{"formula": "wurtzite CoO(0001) with 5.7 bridging OH per nm² (a model of cobalt's native oxide) versus amorphous Si3N4 with 4.3 NH2 and 4.3 NH per nm²", "case": "initial uptake of MoF6 with no inhibitor, precursor at 10 Pa", "xc": "transition-state theory on rev-vdW-DF2//r²SCAN+rVV10 (no better than guessing on published processes)", "remark": "this method missed its lab check on sticking probabilities; first steps on ideal surfaces, not a film's selectivity; one patch of a glass that a learned potential made; the slab has a lower form; this approach missed its lab check on selectivity; this method nearly closes the oxide's gap; uptake on oxidised Co may be too high", "log10(rate on oxidised Co / rate on Si3N4) at 250 °C": 2.2, "log10(rate on oxidised Co / rate on Si3N4) at 400 °C": 2.9, "log10(rate on oxidised Co / rate on Si3N4) at 550 °C": 2.8}